Computed values

Ti₂NbZn₃ in P4/mmm, #123 / DFT (r2SCAN) / heat of formation -0.19 eV atom⁻¹
InSn in P-6m2, (11-20) surface, 19.4 Å film / optPBE-vdW (remark: doubtful: it includes the strain energy of another functional's geometry) / surface energy per unit area 0.50 J/m^2
Cd3ZnSe3Te in R3m / hybrid DFT (HSE06) / theoretical width of the largest electronic gap close to E_F 1.495 eV / theoretical electronic gap between occupied and empty levels 1.495 eV
MgSc₆SnN₈ in P4̄2m, #111, neutral nitrogen-site vacancy (next to 1 Mg and 3 Sc), 32-site supercell, all Δμ = 0 relative to the elemental phases / DFT (r2SCAN) / formation energy E_f 4.23 eV